DFT results

Compound, Symmetry, System, Theory, Result, measured
rhombohedral Bi3InO6, No. 148, -, r2SCAN, theoretical density 8.41 g/cm³; decomposition energy (negative if stable) 59 meV atom⁻¹; cohesive energy per atom 4.00 eV per atom, -
monoclinic Ag2SnTe2Se, No. 9, -, r2SCAN, theoretical density 5.89 g/cm³; decomposition energy (negative if stable) 20 meV atom⁻¹; cohesive energy per atom 2.86 eV per atom, -
tetragonal TlInTe2, I4/mcm, -, r2SCAN+rVV10, theoretical density 7.27 g/cm³; decomposition energy (negative if stable) -78 meV atom⁻¹; cohesive energy per atom 2.98 eV per atom, -
CuAl5S8 thiospinel, -, -, r2SCAN, theoretical density 3.06 g/cm³; decomposition energy (negative if stable) -11 meV atom⁻¹; cohesive energy per atom 4.43 eV per atom, "Cu0.5Al2.5S4 (alloy, spinel, Fd-3m): density 3.06 g/cm³ (X-ray density)"
rhombohedral Tl6IO12, No. 148, -, r2SCAN, theoretical density 9.65 g/cm³; decomposition energy (negative if stable) -41 meV atom⁻¹; cohesive energy per atom 3.23 eV per atom; DOS at EF 0.06 per eV per atom, -
YMg2In3, Cmmm, -, r2SCAN, theoretical density 5.66 g/cm³; decomposition energy (negative if stable) 15 meV atom⁻¹; cohesive energy per atom 2.83 eV per atom; DOS at EF 0.38 per eV per atom, -
Pd2InAl, P4/mmm, -, r2SCAN, theoretical density 9.30 g/cm³; decomposition energy (negative if stable) 14 meV atom⁻¹; cohesive energy per atom 4.28 eV per atom; DOS at EF 0.31 per eV per atom, -
tetragonal La5IrSe4, No. 139, -, r2SCAN, theoretical density 7.06 g/cm³; decomposition energy (negative if stable) 24 meV atom⁻¹; cohesive energy per atom 5.65 eV per atom; DOS at EF 0.59 per eV per atom, -
orthorhombic Hg2CdTe2S, No. 44, -, r2SCAN+rVV10, theoretical density 7.09 g/cm³; decomposition energy (negative if stable) 61 meV atom⁻¹; cohesive energy per atom 2.13 eV per atom, -
Sc3Te4, I-43d, -, r2SCAN, theoretical density 5.75 g/cm³; decomposition energy (negative if stable) 256 meV atom⁻¹; cohesive energy per atom 4.21 eV per atom; DOS at EF 0.74 per eV per atom, -
beta-germanium telluride, -, -, r2SCAN, theoretical density 6.19 g/cm³; cohesive energy per atom 3.07 eV per atom, "density 6.16 g/cm³ (cubic, 298 K); GeTe (R3m): cohesive energy 589 kJ/mol, or 3.05 eV per atom (heats of formation)"
cubic Mg3Ru2, No. 213, -, r2SCAN, theoretical density 5.54 g/cm³; decomposition energy (negative if stable) -136 meV atom⁻¹; cohesive energy per atom 3.68 eV per atom; DOS at EF 0.36 per eV per atom, -
monoclinic Ag2Mg2TeO6, No. 12, -, r2SCAN, theoretical density 5.34 g/cm³; decomposition energy (negative if stable) 17 meV atom⁻¹; cohesive energy per atom 4.18 eV per atom, -
BiTaO4, Pnna, -, r2SCAN, theoretical density 9.06 g/cm³; decomposition energy (negative if stable) -32 meV atom⁻¹; cohesive energy per atom 6.03 eV per atom, BiTaO4 (phase not stated): density 9.149 g/cm³ (from XRD lattice parameters)
cubic La2Pd21P6, No. 225, -, r2SCAN, theoretical density 9.87 g/cm³; decomposition energy (negative if stable) -32 meV atom⁻¹; cohesive energy per atom 4.62 eV per atom; DOS at EF 0.28 per eV per atom, -
calcite-type VBO3, R-3c, -, r2SCAN+U, theoretical density 4.05 g/cm³; decomposition energy (negative if stable) -41 meV atom⁻¹, -
Zr5CuIn3, P-62m, no spin, r2SCAN, theoretical density 7.44 g/cm³; cohesive energy per atom 4.73 eV per atom; DOS at EF 0.956 per eV per atom, -
CuNpSe2, P21/c, -, r2SCAN, theoretical density 8.55 g/cm³; decomposition energy (negative if stable) -5 meV atom⁻¹; cohesive energy per atom 4.62 eV per atom, -
orthorhombic LaCu6Ag6, No. 71, -, PBEsol, theoretical density 9.61 g/cm³; DOS at EF 0.38 per eV per atom, -
orthorhombic scandium digermanide (ScGe2), No. 63, -, PBEsol, theoretical density 5.92 g/cm³; decomposition energy (negative if stable) -35 meV atom⁻¹; DOS at EF 0.37 per eV per atom, -
AgNb2Te4, Pm, -, r2SCAN+rVV10, theoretical density 7.37 g/cm³; decomposition energy (negative if stable) 21 meV atom⁻¹; cohesive energy per atom 4.27 eV per atom; DOS at EF 0.43 per eV per atom, -
Ba3Ti3O8, C2/m, -, r2SCAN, theoretical density 5.80 g/cm³; decomposition energy (negative if stable) 29 meV atom⁻¹; cohesive energy per atom 6.30 eV per atom; DOS at EF 0.19 per eV per atom, -
tetragonal YAg4Al2, No. 139, -, r2SCAN, theoretical density 7.46 g/cm³; decomposition energy (negative if stable) 39 meV atom⁻¹; cohesive energy per atom 3.51 eV per atom; DOS at EF 0.38 per eV per atom, -
monoclinic HfTi5N6, No. 12, -, r2SCAN, theoretical density 7.03 g/cm³; decomposition energy (negative if stable) 21 meV atom⁻¹; cohesive energy per atom 6.79 eV per atom; DOS at EF 0.41 per eV per atom, -
monoclinic TlZnAsO4, No. 4, -, r2SCAN, theoretical density 6.02 g/cm³; decomposition energy (negative if stable) -31 meV atom⁻¹; cohesive energy per atom 3.97 eV per atom, -
Ca2V2O7, P-1, -, r2SCAN, theoretical density 3.38 g/cm³; decomposition energy (negative if stable) -46 meV atom⁻¹; cohesive energy per atom 6.05 eV per atom, -
monoclinic HgBiSb, No. 8, -, PBEsol, theoretical density 10.20 g/cm³; decomposition energy (negative if stable) 35 meV atom⁻¹; DOS at EF 0.32 per eV per atom, -
rhombohedral Pr4GaSe3, No. 166, -, r2SCAN, theoretical density 6.46 g/cm³; decomposition energy (negative if stable) 83 meV atom⁻¹; DOS at EF 0.46 per eV per atom, -
rhombohedral La5S4Br, No. 166, -, rev-vdW-DF2, theoretical density 5.85 g/cm³; decomposition energy (negative if stable) 14 meV atom⁻¹; DOS at EF 0.55 per eV per atom, -
tetragonal In2TeSe4, No. 87, -, r2SCAN+rVV10, theoretical density 5.61 g/cm³; decomposition energy (negative if stable) -2 meV atom⁻¹; cohesive energy per atom 3.15 eV per atom, -
Be2GeSiN4, Pc, -, r2SCAN, theoretical density 4.14 g/cm³; decomposition energy (negative if stable) 3 meV atom⁻¹; cohesive energy per atom 5.49 eV per atom, -
Lu3CO2, C2/c, -, r2SCAN, theoretical density 11.63 g/cm³; decomposition energy (negative if stable) 8 meV atom⁻¹; cohesive energy per atom 6.74 eV per atom; DOS at EF 0.18 per eV per atom, -